Computed values

diamond (carbon), substitutional Na (Na<sub>C</sub>), net spin 1 μB at charge -2 and 0 μB at charge -3 / r2SCAN (remark: an unsure charge correction; from an extrapolated curve; such values missed their lab check) / relaxation energy (charge -2, from the geometry of charge -3): 0.04 eV / Huang Rhys factor (charge -2, from the geometry of charge -3): 1.3
tungsten in Pm-3n, cubic, Re impurity / PBEsol on r2SCAN geometries (remark: the same calculation in r2SCAN missed its lab check on differences between solutes) / equilibrium activation energy of diffusion by vacancies, from its most stable site: 6.74 eV
reaction Ir(EtCp)(chd)* → Ir(chd)* + (EtCp)* on Ir(111) precovered with 5.0 O per nm², 1.61 nm² cell, chd: 1,3-cyclohexadiene / RPBE//rev-vdW-DF2 (remark: any barrier to entering the layer is left out; DFT didn't follow the whole path) / energy of the transition state relative to the gas-phase reactant: 2.07 eV
β-Si<sub>3</sub>N<sub>4</sub>(0001) substrate with 6.0 OH sites/nm² and 6.0 NH sites/nm², ordered monolayer of the aminosilane C15H35NOSi (O-H* + R-SiMe2(NMe2) → O-SiMe2R* + HNMe2, R = 11-hydroxyundecyl), 2 molecules per nm², 1 per cell / rev-vdW-DF2 (remark: not checked against measurements; the uncoated surface has a lower, rebuilt form) / reaction energy per molecule (from the uncoated surface and the gas, negative if favourable): -1.59 eV / reaction energy per area (from the uncoated surface and the gas, negative if favourable): -3.2 eV/nm²
BF<sub>2</sub>CH<sub>3</sub> + HF → BF<sub>3</sub> + CH<sub>4</sub> (gas-phase protonolysis) / transition-state theory with Eckart tunneling on ωB97M-V//ωB97X-D3(BJ) (remark: this method missed its lab check on rates) / log10 of the rate constant in cm³ molecule⁻¹ s⁻¹ (100 °C, high-pressure limit): -28.3 / log10 of the rate constant in cm³ molecule⁻¹ s⁻¹ (200 °C, high-pressure limit): -25.3 / log10 of the rate constant in cm³ molecule⁻¹ s⁻¹ (300 °C, high-pressure limit): -23.3 / log10 of the rate constant in cm³ molecule⁻¹ s⁻¹ (400 °C, high-pressure limit): -21.9
a 6-atom Bi cluster on a free monolayer of MoS2, with one top S in 16 missing, lowest form found, unreacted with the surface / HSE06+D3(BJ)//r2SCAN+rVV10 (remark: the same calculation in r2SCAN+rVV10 missed its lab check) / binding energy per atom against free atoms (positive if bound): 2.77 eV
OH adsorbed on GaN(10-10), with one NH2 on each top Ga and one H on each top N, coverage 1.01 per nm², reacted: its O on 1 Ga, H2N came loose from the slab, and in the surface 1 Ga-N bond opened / HSE06-D3//r2SCAN+rVV10 (remark: not checked against measurements; other products may be lower) / reactive adsorption energy from the gas (negative if exothermic): -1.21 eV
the aqueous cleavage of the Zr-O bond of Zr(OH)3-OZr(OH)3 (a cluster model of ZrO2) by water, 3 further explicit waters, in pure water, hydrolysis / LC-ωPBE-D3(BJ)/SMD//B3LYP-D4 (remark: this method missed its lab check; the metal has fewer neighbors than in many solids, so may react far more easily than its film; the metal may hold too few waters; ωB97M-V's barriers on metals are below measured ones; forms with a further bridge, which can be much lower, were left out) / Gibbs energy barrier at 25 °C (largest rise from the reactants or any minimum reached first): 51.5 kJ/mol / log10 of the Eyring rate per bond in s⁻¹ (25 °C, in pure water): 3.8
an N vacancy near the interface of amorphous Al2O3 on amorphous Si3N4, 3.1 Å into the amorphous Si3N4 from interface 2, at a site bonded to 3 Si, Fermi level at the VBM of amorphous Si3N4, against N2 molecules / r2SCAN (remark: one site in one model; not converged with the cell's size; not checked against measurements) / formation energy (charge +1): 1.76 eV
Pt(CH<sub>2</sub>CHCH<sub>2</sub>)(CH<sub>2</sub>CHCH)* → Pt(CH<sub>2</sub>CHCH<sub>2</sub>)* + CH<sub>2</sub>CHCH* on Si-terminated PtSi(011) (lattice parameters b < a < c) / harmonic transition-state theory on r2SCAN+rVV10//rev-vdW-DF2 (remark: the same calculation in rev-vdW-DF2 missed its lab check on barriers; the barrier may be far too high, as the path may not begin at the reactant's lowest pose) / log10 of the forward rate constant in s⁻¹ (200 °C): 8.3 / log10 of the forward rate constant in s⁻¹ (300 °C): 9.1 / log10 of the forward rate constant in s⁻¹ (400 °C): 9.7 / log10 of the backward rate constant in s⁻¹ (300 °C, per site at unit coverages): 5.5
ordered In<sub>0.25</sub>Al<sub>0.75</sub>P in P-43m, cubic, Ta at the In position (Ta<sub>In</sub>), an ordered alloy / r2SCAN with HSE06 band edges (remark: such peaks were too low in GaN) / emission peak if radiative (hole capture at charge 0): 1.14 eV
4H-silicon carbide, S at the Si position (S<sub>Si</sub>), 4H polytype, charge +2, C3v symmetry, local vibrational mode: the highest of 3, mostly of atoms other than the defect's S, in a phonon gap / HSE06 at r2SCAN's lattice (remark: its lab check passed, but had no case like this) / harmonic wavenumber: 711 cm-1
antipolar Pbca-Hf<sub>0.5</sub>Zr<sub>0.5</sub>O<sub>2</sub> with 12.5% of the host cations replaced by lanthanum and 6.25% by tungsten, stress-free, one quasi-random Hf13Zr13La4W2O64 cell / PBEsol (remark: not checked against measurements) / energy relative to the polar Pca21 phase: 3.7 meV per formula unit
cubic zinc telluride, O in an interstitial position (O<sub>i</sub>), in the lowest form on its migration path / r2SCAN (remark: not checked against measurements) / lowest principal value of the elastic dipole (positive if it expands the crystal) (charge 0): 2.0 eV / middle principal value of the elastic dipole (positive if it expands the crystal) (charge 0): 2.1 eV / highest principal value of the elastic dipole (positive if it expands the crystal) (charge 0): 8.4 eV
Ru(0001) with 1 ML of H in fcc sites, N atom (in C12H31MoN4, which has no bond to the surface; bonded to H, 2 C and Mo) of reacted Mo(NtBu)2(NMe2)2 (turned into C12H31MoN4 (with H from the slab, with no bond to the surface)), coverage 0.63 per nm² / PBEsol ΔSCF on r2SCAN+rVV10 geometries (remark: not checked against measurements; other products may be lower; a charge-transfer final state, so the main line may lie higher) / core-level N 1s binding-energy shift (relative to N bonded to 2 C and Mo in gaseous Mo(NtBu)2(NMe2)2, after adding the adsorbate-free surface's work function): 2.53 eV
α-cristobalite SiO2(101) with 4.9 single silanols per nm², band of the Hf-Cl stretch of Cl bonded to Hf (the higher in wavenumber of 2 such; one mode per cell) at the reacting site after the step Si-O-H* + HfCl4 → Si-O-HfCl3* + HCl (earlier: SiCl4 binds at O-H and loses Cl as HCl, then H2O replaces the grafted group's Cl with OH, releasing HCl (three times)), 1.6 nm² cell / PBEsol (remark: the product may have lower forms) / mean length of the stretching bonds: 2.321 Å
amorphous mixed oxide of indium, gallium and zinc in the atomic proportions 1:1:2, O atom (neighbours Ga at 1.83 Å (which has 4 O), Zn at 2.07 Å (4 O), In at 2.16 Å (6 O), In at 2.29 Å (6 O)), defect-free, quenched sample 8, 1 eV broadening, energy scale calibrated to ZnO's measured peak / LAK with a full core hole on r2SCAN geometries (remark: such values missed their lab check; a learned potential made the glass) / onset of the O K-edge absorption (where the cross-section reaches 0.25 Mb): 532.61 eV / centroid of the O K-edge absorption (over 528 to 548 eV): 538.50 eV / peak energy of the O K-edge absorption (1st of 4 peaks): 534.4 eV / peak energy of the O K-edge absorption (2nd of 4 peaks): 537.7 eV / peak energy of the O K-edge absorption (3rd of 4 peaks): 541.1 eV / peak energy of the O K-edge absorption (4th of 4 peaks): 545.2 eV
w-aluminum nitride, Li at the Al position (Li<sub>Al</sub>), net spin 1 μB at charge -1 and 0 μB at charge -2 / DD-r2SCAN (remark: such barriers missed their lab check, and real ones can be far lower) / Marcus capture barrier (hole capture at charge -2): 0.56 eV
one additional B atom incorporated in an amorphous Ti<sub>42</sub>Si<sub>8</sub>N<sub>50</sub> matrix, in one cell, at the most stable site, with nearby atoms N 1.50, N 1.50, Si 2.10, Ti 2.40, Ti 2.81, Ti 2.96, Ti 2.97 Å away / r2SCAN (remark: a learned potential made the glass) / Bader charge of B: 1.04 e / rough partial volume of B: -0.4 Å³ / largest displacement of a host atom (one of Ti): 1.29 Å
wet-etch scission of the Si-O bond in the silicon oxynitride cluster Si(NH<sub>2</sub>)<sub>3</sub>-OSiH<sub>3</sub> by HF plus HCl, 3 further explicit waters, etchant at 1 mol/L, its parts already together, associative path / r2SCAN-D4/SMD//B3LYP-D4 (remark: this method missed its lab check) / Gibbs energy of the fourth transition state relative to the separated reactants (H transfer, 25 °C): -72.1 kJ/mol / Gibbs energy of the fourth intermediate relative to the separated reactants (adduct, 25 °C): -65.9 kJ/mol / Gibbs energy of the product complex relative to the separated reactants (25 °C): -148.2 kJ/mol
dissociation of adsorbed (CH<sub>3</sub>)<sub>3</sub>CNH<sub>2</sub> into adsorbed CH<sub>3</sub>C(CH<sub>2</sub>)(CH<sub>3</sub>)NH<sub>2</sub> and H on Rh(111) with 1.9 preadsorbed Cp ligands per nm², 1.57 nm² cell / harmonic transition-state theory on RPBE//rev-vdW-DF2 (remark: may be too fast, as any rise to the separated fragments isn't counted; the reactant is unbound in this method, so this means little) / log10 of the forward rate constant in s⁻¹ (200 °C): 2.1 / log10 of the forward rate constant in s⁻¹ (300 °C): 3.9 / log10 of the forward rate constant in s⁻¹ (400 °C): 5.1
alpha-germanium, substitutional Cr (Cr<sub>Ge</sub>), at the measured lattice, charge -1, spin 3/2, about C3v symmetry, nucleus: Ge with 4 Ge at 2.45 to 2.46 Å, 3.97 Å from the atom with the most spin, mean of 6 alike / HSE06 (remark: may be spin-contaminated; sensitive to the k-mesh; the isotropic part lacks core polarization) / principal ⁷³Ge hyperfine value (smallest in size): -0.84 MHz / principal ⁷³Ge hyperfine value (middle in size): -1.72 MHz / principal ⁷³Ge hyperfine value (largest in size): -1.86 MHz
amorphous Ga2O3, O atom (bonded to 4 Ga; to 3 Ga without the defect; 3.26 Å from the defect) at interstitial H (charge -1; as a hydroxyl; nearest metals Ga at 2.5 Å, Ga at 2.5 Å, Ga at 2.8 Å, Ga at 2.9 Å and Ga at 3.1 Å) / r2SCAN (remark: such values missed their lab check; a learned potential made the glass; metals trap two of the electrons) / quadrupole coupling C_Q of ¹⁷O: 3.97 MHz / field-gradient asymmetry η: 0.70
oxygen vacancy (V_O) in the vicinity of the HfO<sub>2</sub>/Ge(001) interface, 1.1 Å into the amorphous HfO2 from interface 2, the lower (001) face of Ge against HfO2, at a site bonded to 1 Ge + 1 Hf / HSE06 (remark: one site in one model; shallow levels aren't counted; includes a wider rearrangement of the stack; a nearby site is lower; a lower state of another sort isn't counted) / stable charge across the gap of Ge: 0.00 e